Computed values

DFT (r2SCAN) predicts that Hf$_3$Ru$_3$Ge$_2$P (P-62m) has a bulk modulus B of 210 GPa.